Computed values

crystal  case  theory  remark  result
NiGe(101)/Ge(111) interface with Sn substituted for Ge  sheet concentration of 0.9×10¹⁴ atoms/cm²  DFT (r2SCAN)  an idealized interface; this method failed its lab check  segregation energy (from the interior of Ge) -0.50 eV; segregation energy (from the interior of NiGe) -0.55 eV; shift of the electron barrier (doped less clean) -0.01 eV
ML WS$_{2}$–amorphous Ta$_{2}$O$_{5}$ interface  -  DFT (r2SCAN)  a learned potential made the glass; this method failed its lab check  insulator density 6.855 g/cm³; insulator's optical permittivity 3.909